Computed values

| Crystal | Symmetry | Case | Method | Remark | Result |
|---|---|---|---|---|---|
| Pca2₁ HfO2 with 6.25% La on cation sites, compensated by vacancies on 1.56% of O sites | - | Hf30La2O63 SQS supercell, one configuration, matched to the polar phase's (001) plane at +2% biaxial strain, own lowest-energy orientation | DFT (PBEsol) | not checked against measurements | energy above the polar Pca2_1 film -14.6 meV per formula unit |
| the reaction Ni(tmeda)Cl2* → Ni(tmeda)Cl* + Cl* on Ni/Si-terminated NiSi(111) precovered with 5.2 CH3 per nm² | - | 1.54 nm² cell, tmeda: tetramethylethylenediamine | r2SCAN+rVV10//rev-vdW-DF2 | the same calculation in rev-vdW-DF2 missed its lab check on clean surfaces' barriers; DFT didn't follow the whole path; may be bound too weakly, as this method favours another spin | activation energy from the adsorbed reactant 0.73 eV; transition-state energy referenced to the vapour-phase reactant 0.64 eV |
| reaction Ni(Me-amd)* → Ni* + Me-amd* on Al-terminated NiAl(100) | - | Me-amd: N,N'-dimethylacetamidinate | r2SCAN+rVV10//rev-vdW-DF2 | the same calculation in rev-vdW-DF2 missed its lab check; an earlier saddle may be higher | activation energy from the adsorbed reactant 0.59 eV |
| Th migration along the Ti-terminated Ir(111)/TiN(111) coincidence interface | - | near-coincidence 16:13 cell, rotated through 13.9°, TiN layer under 0.8% and 0.8% in-plane strain | RPBE | the same calculation in r2SCAN missed its lab check; an idealized interface | segregation energy from the energetically most favorable site in bulk iridium (negative if exothermic) -0.63 eV |
| rutile germania | P42/mnm, no. 136 | Y_Ge center, μ_tot(q = 0) = 1 μB, μ_tot(q = -1) = 0 μB | HSE06 + one-dimensional multiphonon theory | from an extrapolated curve; near or past the s-wave limit, so it only shows fast capture; such values missed their lab check badly, and real capture can be far faster | direct multiphonon hole capture cross-section at 300 K, charge state -1 5.3e-14 cm²; direct multiphonon hole capture cross-section at 150 K, charge state -1 2.6e-14 cm²; direct multiphonon hole capture cross-section at 450 K, charge state -1 7.8e-14 cm²; nonradiative hole capture coefficient at 300 K, direct multiphonon emission, for a centre initially in charge state -1 5.4e-07 cm³/s; apparent activation energy Eσ for hole capture at charge -1, from the cross-section near 300 K 0.03 eV |
| amorphous form of In2O3 | - | O atom (bonded to 4 In at 2.08 to 2.43 Å), non-defective cell, melt-quench realization 6 | LAK on r2SCAN geometries | such values missed their lab check; a learned potential made the glass | NQCC C_Q for ¹⁷O 3.23 MHz |
| amorphous Ga-Zn oxide (Ga:Zn = 1:5) | - | Zn atom (bonded to 4 O at 1.92 to 2.05 Å), defect-free, quenched sample 3 | r2SCAN with semicore states | such values missed their lab check; a learned potential made the glass | ⁶⁷Zn quadrupolar coupling constant C_Q -19.1 MHz |
| rearranged form of amorphous SiO2 with OH, then modified (added HF: 5.5 per nm²) | - | recoil ejection of SiF3 from the surface, kick along the outward normal to the group SiF3 as a whole, which has 2 Si-O bonds to the surface and whose Si lies 1.77 Å below the highest atom, 1.45 nm² cell at 0 K | PBEsol on r2SCAN geometries | not checked against measurements; a learned potential made the glass | energy to remove a neutral SiF3 fragment to infinity without any relaxation 9.61 eV |